First-principles data

| Crystal | Symmetry | Theory | Mean first-shell distance at the Sb site [Å] |
|---|---|---|---|
| monoclinic CsSbH | C2/m, no. 12 | DFT (r2SCAN) | 1.749 |